Crystal	System	Functional	Remark	Result
clean amorphous InGaZnO4 surface	band of the antisymmetric deformation of CH3 bonded to two Zn (2 modes per cell) at the reacting site after the step AlMe2* → AlMe* + Me* (earlier: AlMe3 monomer dissociates at its bond to Me), simulation cell of 1.2 nm²	rev-vdW-DF2	not checked against measurements; one small patch, and a learned potential made the glass; the product may have lower forms	integrated IR absorption intensity per cell, polarised along the surface normal 0.2 km/mol
SiO2(101) (α-cristobalite, 4.9 single silanols/nm²)	band of the symmetric C-H stretch of CH3 bonded to C (2 modes per cell) at the reacting site after the step O-H* + Hf(MeCp)2Me(OMe) → O-Hf(MeCp)2Me* + MeOH, simulation cell of 1.6 nm²	PBEsol	not checked against measurements; the product may have lower forms; rough, from few k-points	sum of the two in-plane components of the infrared intensity per cell 33 km/mol